1. Si (elemental silicon), pair made of an antimony substitutional and the chlorine interstitial (Sb(Si)–Cl(i)), total magnetic moment 0 μB for q = +2 and 1 μB for q = +1: HISS + one-dimensional multiphonon theory with HSE06 coupling (remark: one charge is never the lowest (negative U); the pair isn't bound at some charges; such values missed their lab check badly, and real capture can be far faster) direct non-radiative multiphonon capture cross-section for holes at 300 K, defect initially in charge state +1 1.1e-19 cm²
2. bare TiN(100), N atom (bonded to 3 C, and to Ti of the surface) of intact adsorbed NEt3, coverage 0.86 per nm²: r2SCAN on r2SCAN+rVV10 geometries atoms-in-molecules (AIM) charge on N in the ground state -1.10 e
3. the (-111) surface of monoclinic (P21/c) ZrO2, with water at a chemical potential of -1.5 eV from a free molecule's energy at 0 K, lowest termination found: r2SCAN+rVV10 (remark: this method missed its lab check) surface energy 1.34 J/m²
4. fcc Cu(111) with one substitutional Si atom per cell in its top layer, 89 Å² surface cell: r2SCAN + Boltzmann transport (remark: this method missed its lab check) degree of diffuse electron scattering, 1 - p (0 when purely specular) 0.452, thickness-normalised excess resistivity Δρ·d for one surface of a thick film 5.27 μΩ cm nm, diffuse scattering cross section per defect 22.4 Å², Δ(ρt)/nd with nd in nm⁻² (clean surface as reference) 2.61 μΩ cm nm
5. the reaction Mo(CH2CHCH2)4* + O* → Mo(CH2CHCH2)3(CH2CHCH)* + OH* on Mo(110): rev-vdW-DF2 (remark: this method puts whole depositions too far uphill) reaction energy at infinite separation of the adsorbed species -3.30 eV
6. vacant O site near the interface of SiO2 on the (001) surface of Si0.5Ge0.5 strained to Si, d = 0.7 Å from interface 2 into a-SiO2, local coordination 2 × Si: r2SCAN meta-GGA (remark: one site in one model; includes a wider rearrangement of the stack; the carrier is trapped on other atoms nearby; not converged with the cell's size; the same calculation in HSE06 missed its lab check) effective Hubbard correlation energy U of the defect at charge -1 -1.21 eV
7. clean RuAl(110), surface Ru atom (bonded to 6 Al and 4 Ru, and to C and Mg of the adsorbate; 0.2 Å above the adsorbate-free surface's top heavy atom; one of 2 alike) beside intact adsorbed MgCp2, surface coverage 1.00 nm⁻²: r2SCAN ΔSCF on r2SCAN+rVV10 geometries (remark: its lab check passed, but had no case like this; partly dissociated, with a bond stretched by over 18%; at best metastable, as a reacted form is lower) XPS chemical shift of Ru 3d5/2 from the substrate component 0.14 eV, initial-state component of the Ru 3d5/2 binding energy shift with respect to the substrate line 0.21 eV, final-state component of the Ru 3d5/2 CLS (referenced to the substrate line) -0.07 eV
8. Co–La pair (neutral atoms, isolated), lowest-energy electronic solution found: scalar-relativistic r2SCAN excitation energy from the lowest to the next electron configuration found at 0.3 Å 0.20 eV, excitation energy from the lowest to the next electron configuration found at 0.45 Å 0.85 eV, excitation energy from the lowest to the next electron configuration found at 0.5 Å 0.61 eV, excitation energy from the lowest to the next electron configuration found at 0.6 Å 0.54 eV, excitation energy from the lowest to the next electron configuration found at 0.7 Å 0.04 eV, excitation energy from the lowest to the next electron configuration found at 0.8 Å 0.30 eV
9. amorphous InGaZnO4 (cooled at 270 K/ps), O atom (bonded to 2 In, 1 Ga and 1 Zn; 3.43 Å from the defect) at an O vacancy holding two H (charge 0; as two H on metals; the missing O was bonded to 1 In, 1 Ga and 2 Zn; nearest metals Ga at 1.9 Å, Zn at 2.1 Å, Zn at 3.1 Å, In at 3.3 Å and In at 3.4 Å): LAK on r2SCAN geometries (remark: such values missed their lab check; a learned potential made the glass; includes a lasting rearrangement of the glass) oxygen-17 quadrupolar coupling C_Q 2.80 MHz
10. hexagonal TiB2 (titanium diboride) (space group P6/mmm, no. 191), Mo solute, chemical potentials bounded by the elemental phases or spontaneous vacancy formation, competing compounds not considered: r2SCAN meta-GGA (remark: this method missed its lab check; may not be converged with the cell's size; this route is in doubt) equilibrium activation energy for diffusion by the Ti vacancy mechanism, relative to its most stable site (Ti-rich limit) 11.94 eV, equilibrium activation energy Q for diffusion via Ti vacancies in the B-rich limit, measured from its lowest-energy site 8.58 eV
11. aqueous cleavage of the Si-Si bond of SiH(OH)-SiH2 in the ring SiH(OH)(SiH2)3 (a cluster model of amorphous silicon) by water, neat H₂O, direct path not via an adduct, 3 added explicit H₂O: DLPNO-CCSD(T)/CBS//B3LYP-D4 plus ωB97M-V/SMD solvation (remark: this method missed its lab check; the change with temperature is unreliable) per-bond log10 TST rate (rate in s⁻¹) in water alone at T = 80 °C 0.4, per-bond log10 TST rate (rate in s⁻¹) in water alone at T = 160 °C 1.3
12. tetragonal TiAl3 (titanium trialuminide) (space group I4/mmm, no. 139), one B atom captured by the Ti monovacancy, B next to 5 Al and 3 Ti, host Al displaced off the lattice sites, including the vacancy's formation, B taken from α-rhombohedral B, removed Ti referred to the pure element: r2SCAN+rVV10 on rescaled r2SCAN geometries (remark: not checked against measurements; a site further from the vacancy may bind it more) E_sol (no ZPE) 3.57 eV